DFT results

Compound & Case & Method & Remark & Result \\
\hline
metal–ferroelectric–metal stack (Pca2_1 Hf$_{0.5}$Zr$_{0.5}$O$_{2}$ (001) film, TaC (001) electrodes, short-circuited) & t$_{FE}$ = 8 cation layers, ordered cations, B1-TaC strained to the FE lattice, abrupt monodomain model, P vs. cubic fluorite & r²SCAN+rVV10 & not checked against measurements; the electrode is strained by up to 5.3% & polarization along the film normal for the mid-film structure at zero electric field, with respect to cubic fluorite 40.4 μC/cm2; dielectric displacement at the film centre 36.5 μC/cm2; relative change in out-of-plane lattice spacing from bulk to film center at the same in-plane lattice 0.4 % \\
a shorted capacitor of polar (Pca21) Hf0.5Zr0.5O2 (001) on Ti-ended TiN(111) and under Nb-ended NbN(111) & 8 cation planes thick, ordered alloy, rock-salt TiN and rock-salt NbN strained to fit the film, abrupt single-domain model, polarization counted from cubic fluorite, polarized away from the top interface & r²SCAN+rVV10 & not checked against measurements; an electrode reconstructed; the film became distorted at an interface & polarization along the film normal for the mid-film structure at zero electric field, with respect to cubic fluorite 48.8 μC/cm2; dielectric displacement at the film centre 47.2 μC/cm2; relative change in out-of-plane lattice spacing from bulk to film center at the same in-plane lattice 0.2 % \\
short-circuited WN(0001)/Al$_{0.86}$B$_{0.14}$N(0001)/WN(0001) capacitor with a wurtzite film and W-terminated electrodes & t = 8 cation planes, ordered alloy with the scarcer cation in zigzag chains, WN (NiAs structure) with in-plane lattice set to the film's, uniformly polarized & r²SCAN+rVV10 & not checked against measurements; the electrode is strained by up to 5.5%; an interface reacted & zero-field out-of-plane polarisation of the structure at the film centre, referenced to the layered hexagonal structure 139.6 μC/cm2; dielectric displacement at the film centre 140.3 μC/cm2; relative change in out-of-plane lattice spacing from bulk to film center at the same in-plane lattice 0.2 % \\
a shorted capacitor of polar (Pca21) Hf0.5Zr0.5O2 (001) between Ni(001) electrodes & 4 cation planes thick, ordered alloy, fcc Ni strained to fit the film, abrupt single-domain model, polarization counted from cubic fluorite & r²SCAN+rVV10 & not checked against measurements; rough, as the film has no bulk-like middle & polarization along the film normal for the mid-film structure at zero electric field, with respect to cubic fluorite 65.3 μC/cm2; relative change in out-of-plane lattice spacing from bulk to film center at the same in-plane lattice -1.9 % \\
a shorted capacitor of polar (Pca21) Hf0.5Zr0.5O2 (001) between Ta-ended TaN(111) electrodes & 8 cation planes thick, ordered alloy, rock-salt TaN strained to fit the film, abrupt single-domain model, polarization counted from cubic fluorite, with 1 O removed for each outermost cation at its top interface, polarized away from the top interface & r²SCAN+rVV10 & not checked against measurements & polarization along the film normal for the mid-film structure at zero electric field, with respect to cubic fluorite 57.2 μC/cm2; dielectric displacement at the film centre 58.1 μC/cm2; relative change in out-of-plane lattice spacing from bulk to film center at the same in-plane lattice -0.2 %; bulk-averaged out-of-plane polar cation–anion offset Δz$_{bulk}$ 0.29 angstrom \\
parallel-plate capacitor of wurtzite-type Al$_{0.67}$Sc$_{0.33}$N(0001) with both Mo(110) plates grounded & 8 cation planes thick, ordered alloy with zigzag chains of the rarer cation, bcc Mo strained to fit the film, abrupt single-domain model, with 1/3 N added for each outermost cation at its top interface, polarized toward the top interface & r²SCAN+rVV10 & not checked against measurements & zero-field out-of-plane polarisation of the structure at the film centre, referenced to the layered hexagonal structure 109.4 μC/cm2; dielectric displacement at the film centre 110.9 μC/cm2; relative change in out-of-plane lattice spacing from bulk to film center at the same in-plane lattice 0.5 %; bulk-averaged out-of-plane polar cation–anion offset Δz$_{bulk}$ 0.50 angstrom \\
short-circuited asymmetric capacitor of tetragonal BaTiO$_{3}$ (001) (P4mm) on SrRuO$_{3}$(001) with SrO termination, topped by Pt(001) & film of 17 cation planes, TiO$_{2}$-terminated on both sides, cubic SrRuO$_{3}$ perovskite and fcc platinum adopting the film's in-plane lattice, abrupt single-domain model, polarized away from the top interface & r²SCAN+rVV10 & not checked against measurements; a band edge is near the Fermi level in r2SCAN+rVV10, so carriers may spill into the film & P$_{z}$(E = 0) of the mid-film structure 32.6 μC/cm2 \\